Within Boltzmann equation in r²SCAN+rVV10, with Zn's mass set to 200.6, monoclinic ZnMg2Te3 in Cc, monoclinic (temperature: 300, mass of: Zn, mass: 200.6) is found to have a four-phonon scattering fraction for heat-carrying modes at 300 K from the Boltzmann transport equation with r2SCAN and an altered atomic mass for one element of 12.5 %, a Λ_50 at 300 K (phonon BTE, r2SCAN, mass of one element changed) of 153.2 nm, a BTE-calculated LTC along the a axis at 300 K using r2SCAN with one element assigned a different mass of 4.49 W/m-K, a phonon thermal conductivity along the b axis at T = 300 K from r²SCAN Boltzmann transport calculations with the mass of one atomic species modified of 3.77 W/m-K and a κ_L along c at 300 K (r2SCAN BTE, mass of one atomic species changed) of 4.45 W/m-K.

Within Boltzmann equation in r²SCAN, with Mg's mass set to 65.4, MgZn2Te3 in Cc (temperature: 300, mass of: Mg, mass: 65.4) is found to have a four-phonon scattering fraction for heat-carrying modes at 300 K from the Boltzmann transport equation with r2SCAN and an altered atomic mass for one element of 17.4 %, a Λ_50 at 300 K (phonon BTE, r2SCAN, mass of one element changed) of 271.1 nm, a BTE-calculated LTC along the a axis at 300 K using r2SCAN with one element assigned a different mass of 11.17 W/m-K, a phonon thermal conductivity along the b axis at T = 300 K from r²SCAN Boltzmann transport calculations with the mass of one atomic species modified of 10.38 W/m-K and a κ_L along c at 300 K (r2SCAN BTE, mass of one atomic species changed) of 10.95 W/m-K.